When an H atom (of a hydroxyl; nearest O at 1.048 and 1.47 Å; its O has In at 2.17 Å (which has 6 O), In at 2.19 Å (3 O)) at interstitial H (charge -1; as a hydroxyl; nearest metals Ga at 2.2 Å, In at 2.6 Å, In at 2.6 Å, Zn at 2.9 Å and In at 3.4 Å) in InGaZnO4 (amorphous, quench rate = 270 K/ps) is calculated with LAK on r2SCAN geometries (remark: such values missed their lab check, which had only other elements; a learned potential made the glass; it may ionize in a larger cell; metals trap two of the electrons, and in HSE06 such forms are almost never as stable as charge +1), the ²H quadrupole coupling constant C_Q is 0.100 MHz and the electric field gradient asymmetry parameter is 0.26.